formula	space group	case	functional	remark	result
hydroxylated m-HfO2(-111) surface (OH coverage: 2.3 nm⁻² terminal, 2.3 nm⁻² bridging)	-	band of the Hf-O stretch of O bonded to Hf and Mo (mixed with the antisymmetric Hf-O stretch of O bonded to three Hf and Mo; Mo-O stretch of O bonded to three Hf and Mo; one mode per cell) at the reacting site before the step O-MoO2Cl* + H2O → O-MoO2(OH)* + HCl (earlier: MoO2Cl2 binds at O-H and loses Cl as HCl), computational cell 1.3 nm² in area	r2SCAN+rVV10	such values missed their lab check in r2SCAN+rVV10; less sure, as it couples to atoms that were held	harmonic normal-mode frequency 510 cm⁻¹
GaN	-	Na_Ga center, charge -1, Cs but nearly C3v symmetry, local vibrational mode: the highest of 8, mostly of atoms other than the defect's Na	RPBE at r2SCAN's lattice	may lie within the host's longitudinal optical band	mode frequency (harmonic) 742 cm⁻¹
a-InGaZnO4 surface at a coverage of 6.9 OH/nm²	-	loss peak (mostly the O-H stretch of OH bonded to Ga) in the infrared difference spectrum (after less before, reacting groups only, field normal to the surface, 20 cm-1 line width) of the step O-Si(SiCl3)Cl2* + H2O → O-Si(SiCl3)Cl(OH)* + HCl (earlier: Si2Cl6 binds at O-H and loses Cl as HCl; SiCl3 = trichlorosilyl), computational cell 1.2 nm² in area	r2SCAN+rVV10	such values missed their lab check in r2SCAN+rVV10; one small patch, and a learned potential made the glass; the product may have lower forms	harmonic normal-mode frequency 3799 cm⁻¹
a-SiO2 surface at a coverage of 4.1 OH/nm²	-	band of the antisymmetric deformation of CH3 bonded to O (2 modes per cell) at the reacting site after the step O-H* + SiMe3(OMe) → O-SiMe2(OMe)* + CH4, computational cell 1.5 nm² in area	rev-vdW-DF2	such values missed their lab check in r2SCAN+rVV10; one small patch, and a learned potential made the glass; the product may have lower forms	intensity-weighted mean harmonic frequency 1444 cm⁻¹
otherwise H-terminated Si(001)-2×1	-	band of the umbrella of GeH3 bonded to Si (mixed with the umbrella of GeH3 bonded to Ge; one mode per cell) at the reacting site after the step Ge2H6(g) → GeH3* + GeH3* (at the two atoms of one dimer (bare Si and bare Ge)), computational cell 2.4 nm² in area	DFT-PBEsol	the product may have lower forms	harmonic normal-mode frequency 741 cm⁻¹
hydroxylated α-Al2O3(0001), with 15.3 bridging OH per nm²	-	band of the rock of CH3 bonded to N (mixed with the bend of OH bonded to two Al; the 2nd highest in wavenumber of 3 such; 2 modes per cell) at the reacting site before the step O-H* + O-SiMe2(NMe2)* → (O)2SiMe2* + HNMe2 (earlier: SiMe2(NMe2)2 binds at O-H and loses NMe2 as HNMe2), 1.4 nm² cell	DFT-PBEsol	such values missed their lab check in r2SCAN+rVV10	intensity-weighted mean harmonic frequency 1154 cm⁻¹
hydroxylated (111) facet of bixbyite-structured Y2O3 with 3.1 bridged OH groups/nm²	-	band of the rock of CH3 bonded to Si (mixed with the antisymmetric Si-C stretch of CH3 bonded to Si; the 2nd highest in wavenumber of 3 such; 2 modes per cell) at the reacting site after the step O-H* + SiMe3(NMe2) → O-SiMe3* + HNMe2, computational cell 1.9 nm² in area	r2SCAN+rVV10	such values missed their lab check in r2SCAN+rVV10; the product may have lower forms	intensity-weighted mean harmonic frequency 742 cm⁻¹; harmonic wavenumber with deuterium substituted for hydrogen 609 cm⁻¹
clean Al(111)	-	band of the rock of CH3 bonded to Si (the highest in wavenumber of 3 such; 3 modes per cell) at the reacting site after the step SiMe3(NMe2) → SiMe3* + NMe2*, computational cell 1.1 nm² in area	rev-vdW-DF2	such values missed their lab check in r2SCAN+rVV10; the product may have lower forms	intensity-weighted mean harmonic frequency 811 cm⁻¹
Si0.5Ge0.5(100), with OH on each dimer's Si and H on its Ge, on alternate sides of the row	-	band of the rock of CH3 bonded to N (the 3rd highest in wavenumber of 3 such; 6 modes per cell) at the reacting site after the step O-H* + Hf(NMe2)4 → O-Hf(NMe2)3* + HNMe2, computational cell 1.2 nm² in area	rev-vdW-DF2	one random arrangement of the alloy; the product may have lower forms	intensity-weighted mean harmonic frequency 1052 cm⁻¹
β-Si3N4(0001) with NH2 and NH coverages of 6.0 and 6.0 nm⁻²	-	band of the rock of NH2 bonded to Si (the higher in wavenumber of 2 such; 2 modes per cell) at the reacting site after the step Ru(chd)(CO)3 → Ru(chd)(CO)2* + CO (chd = 1,3-cyclohexadiene), computational cell 1.5 nm² in area	rev-vdW-DF2	such values missed their lab check in r2SCAN+rVV10; the product may have lower forms; less sure, as it couples to atoms that were held	intensity-weighted mean harmonic frequency 865 cm⁻¹
dimerized Ge(100) slab (2×1 reconstruction, one terminal H per dimer atom)	-	band of the antisymmetric deformation of CH3 bonded to C (2 modes per cell) at the reacting site after the step Ge-H* + Hf(NEtMe)4 → Ge-NEtMe* + HfH(NEtMe)3, computational cell 1.3 nm² in area	rev-vdW-DF2	the product may have lower forms	intensity-weighted mean harmonic frequency 1443 cm⁻¹
3C-CSi	-	H_i–v_C center, 3C polytype, charge 0, C2v symmetry, local vibrational mode: the highest of 2, an asymmetric Si-H-Si stretch	HSE06 at r2SCAN's lattice	rough, as the stretch pulls hard on its neighbours	mode frequency (harmonic) 1192 cm⁻¹
AlN(10-10), with one NH2 on each top Al and one H on each top N	-	band of the symmetric Hf-N stretch of NH2 bonded to Hf (one mode per cell) at the reacting site before the step N-H* + N-Hf(NH2)3* → (N)2Hf(NH2)2* + NH3 (earlier: HfCl4 binds at N-H and loses Cl as HCl, then NH3 replaces the grafted group's Cl with NH2, releasing HCl (three times)), 0.9 nm² cell	r2SCAN+rVV10	-	harmonic normal-mode frequency 594 cm⁻¹; harmonic wavenumber with deuterium substituted for hydrogen 555 cm⁻¹
rutile GeO2	P42/mnm	H_i–Si_Ge center, charge +1, Cs symmetry, local vibrational mode: the highest of 4, mainly a stretch of O-H	RPBE at r2SCAN's lattice	rough, as the stretch pulls hard on its neighbours	mode frequency (harmonic) 3171 cm⁻¹
tungstenite (S2W)	P63/mmc	Mo_W–C_S center, 2H polytype, at the measured lattice, charge 0, Cs symmetry, local vibrational mode: the 3rd highest of 5, mainly a stretch of Mo-C	DFT-r2SCAN	-	mode frequency (harmonic) 628 cm⁻¹; vibrational frequency in the harmonic approximation with the defect's C labelled as ¹³C rather than ¹²C 606 cm⁻¹
AsGa	-	Li_i–Ga_As center, charge 0, Cs but nearly C3v symmetry, local vibrational mode: the highest of 4, mainly a stretch of Ga-Li	HSE06 at r2SCAN's lattice	-	harmonic wavenumber for a supercell of 64 lattice sites with single-k-point sampling 404 cm⁻¹
O/Ru(0001) at θ = 1/4 ML, hcp hollow sites, (2×2)	-	gain peak (mostly the C-H stretch of CH3 bonded to N; the highest in wavenumber of 3 such) in the infrared difference spectrum (after less before, reacting groups only, field normal to the surface, 20 cm-1 line width) of the step Ti(NMe2)4 → Ti(NMe2)3* + NMe2*, computational cell 1.0 nm² in area	r2SCAN+rVV10	such values missed their lab check in r2SCAN+rVV10; the product may have lower forms	harmonic normal-mode frequency 2978 cm⁻¹
rhombohedral AlLaO3	R-3c	H_i–H_i center, charge +2, Ci symmetry, local vibrational mode: the highest of 5, shared by the defect's H and H	PBEsol at r2SCAN's lattice	-	mode frequency (harmonic) 3155 cm⁻¹
hydroxylated (0001) surface of hexagonal La2O3 with 10.0 OH groups per square nanometer	-	band of the Hf-O stretch of OH bonded to Hf and La (one mode per cell) at the reacting site after the step O-HfCl3* + H2O → O-HfCl2(OH)* + HCl (earlier: HfCl4 binds at O-H and loses Cl as HCl), computational cell 1.2 nm² in area	rev-vdW-DF2	such values missed their lab check in r2SCAN+rVV10; one of several forms of this termination; the product may have lower forms; less sure, as it couples to atoms that were held	harmonic normal-mode frequency 498 cm⁻¹
TeZn	-	P_Te–Cl_Te center, charge 0, Cs symmetry, local vibrational mode: the highest of 9, mainly a stretch of Zn-P	PBEsol at r2SCAN's lattice	-	harmonic wavenumber for a supercell of 64 lattice sites with single-k-point sampling 363 cm⁻¹
bare Ir(111)	-	band of the bend of CH bonded to two C, Ir and Pt (mixed with the C-C stretch of CH bonded to two C and Pt; wag of CH2 bonded to C and Ir; the 4th highest in wavenumber of 5 such; one mode per cell) at the reacting site after the step Pt(MeCp)Me3 → C9H15Pt* + H* (Pt(MeCp)Me3 dissociates at a C-H bond of the ring's methyl), 1.0 nm² cell	r2SCAN+rVV10	such values missed their lab check in r2SCAN+rVV10; the product may have lower forms	harmonic normal-mode frequency 1017 cm⁻¹
zinc-blende CdTe	F-43m	P on Te's site next to a vacancy of Te, charge +1, Cs symmetry, local vibrational mode: the highest of 4 found about its light atoms, mainly a stretch of Cd-P	HSE06 at r2SCAN's lattice	-	harmonic wavenumber for a supercell of 64 lattice sites with single-k-point sampling 337 cm⁻¹
bare Mo(110)	-	band of the antisymmetric C-H stretch of CH3 bonded to three Mo (the higher in wavenumber of 2 such; one mode per cell) at the reacting site before the step Me* + H* → CH4 (earlier: CH4 dissociates at a bond to H), 1.1 nm² cell	rev-vdW-DF2	such values missed their lab check in r2SCAN+rVV10	harmonic normal-mode frequency 2791 cm⁻¹
alpha-OSn	P4/nmm	N_O–In_Sn center, charge 0, Cs symmetry, local vibrational mode: the highest of 2	PBEsol at r2SCAN's lattice	its lab check passed, but had no case like this	mode frequency (harmonic) 558 cm⁻¹
beta-Ga2O3	C2/m	O_i–S_O center, charge 0, at a 3-fold site of O, Cs symmetry, local vibrational mode: the only one, shared by the defect's O and S	HSE06 at r2SCAN's lattice	its lab check passed, but had no case like this	mode frequency (harmonic) 1067 cm⁻¹
HfZrO4	Pc	Si on Hf's site next to interstitial O, polar orthorhombic phase, Hf and Zr in alternate (001) planes, charge +2, at a 4-fold site of O, C1 symmetry, local vibrational mode: the 3rd highest of 5, mainly a stretch of O-O	HSE06 at r2SCAN's lattice	its lab check passed, but had no case like this	mode frequency (harmonic) 991 cm⁻¹
hydroxylated wurtzite ZnO(0001), with 5.6 bridging OH per nm²	-	band of the Zn-O stretch of O bonded to Mo and Zn (2 modes per cell) at the reacting site after the step O-H* + MoO2Cl2 → O-MoO2Cl* + HCl, 1.1 nm² cell	rev-vdW-DF2	such values missed their lab check in r2SCAN+rVV10; the slab has an unscreened polarization field; the product may have lower forms	intensity-weighted mean harmonic frequency 404 cm⁻¹